DFT results

## B1 HLi(110) slab, slab thickness = 8.5 Å
PBE results
film thickness (nucleus to nucleus): 7.006 Å
shortest interatomic distance: 1.875 Å

## NaH (space group Fm-3m), (001) surface, 7.2 Å film
r2SCAN results
film thickness (nucleus to nucleus): 4.788 Å

## CsCl-type CsH (space group Pm-3m), (110) surface, 10.9 Å film
PBE results
film thickness (nucleus to nucleus): 8.165 Å
shortest interatomic distance: 3.192 Å

## monoclinic C3Si5(010) slab (space group No. 8), slab thickness = 8.0 Å
PBEsol results
remark: doubtful: the cells may differ in a second way, such as a distortion that only some of them made, so their differences needn't come from the stated change
film thickness (nucleus to nucleus): 8.104 Å
shortest interatomic distance: 1.317 Å

## tetragonal HLi4N(001) slab (space group No. 88), slab thickness = 4.9 Å
r2SCAN results
film thickness (nucleus to nucleus): 4.137 Å
shortest interatomic distance: 1.853 Å

## tetragonal HLaS(100) slab (space group No. 129), slab thickness = 12.2 Å
r2SCAN results
film thickness (nucleus to nucleus): 10.54 Å
shortest interatomic distance: 2.357 Å

## orthorhombic AlH3(010) slab (space group No. 58), slab thickness = 7.3 Å
PBEsol results
film thickness (nucleus to nucleus): 7.114 Å
shortest interatomic distance: 1.593 Å

## monoclinic SSb2Te2(010) slab (space group No. 12), slab thickness = 4.1 Å
PBE results
remark: doubtful: the cells may differ in a second way, such as a distortion that only some of them made, so their differences needn't come from the stated change
film thickness (nucleus to nucleus): 3.781 Å

## LiMgAs (space group F-43m), (110) surface, 8.8 Å film
r2SCAN results
remark: doubtful
film thickness (nucleus to nucleus): 6.639 Å

## fluorite-type LaH2 (space group Fm-3m), (110) surface, 5.9 Å film
PBEsol results
film thickness (nucleus to nucleus): 3.907 Å
shortest interatomic distance: 2.297 Å

## orthorhombic CoH3Zr(100) slab (space group No. 63), slab thickness = 3.5 Å
PBE results
film thickness (nucleus to nucleus): 2.232 Å
shortest interatomic distance: 1.648 Å

## monoclinic NaOH (space group P21/m), (010) surface, 8.4 Å film
r2SCAN results
film thickness (nucleus to nucleus): 7.839 Å
shortest interatomic distance: 0.961 Å